Computed values

the reaction Mo(cyclo[C(CH2CH2)CHCHCHCH])* → Mo* + cyclo[C(CH2CH2)CHCHCHCH]* on Mo(110) / rev-vdW-DF2 (remark: the barrier may be far too high, as the path may not begin at the reactant's lowest pose) / Mo-C distance in the transition state (breaking bond): 2.87 Å / magnitude of the transition state's imaginary frequency (rigid slab): 80 cm-1 / net Bader charge on the adsorbate in the transition state: -1.60 e / zero-point correction to the forward barrier: 0.03 eV